r2SCAN meta-GGA gives a sheet of ZrSnTe10 a N(E) within ~0.4 eV of EF of 0.374 states/eV per atom.

DFT (PBEsol) gives the (001) surface of lautite (CuAsS) [Pnma] (8.1 Å film) a work function φ of 4.9 eV.

r2SCAN+rVV10 gives a neutral Co vacancy in layered LiCoO2 [R-3m] (28-atom cell) a computed largest gap near EF of 1.008 eV and a computed energy gap between occupied and unoccupied states of 0.261 eV.

DFT (PBE) predicts that an InKTe2(101) slab [I4/mcm, no. 140] (t_film = 5.7 Å) has an ionization potential (IP) of 4.5 eV.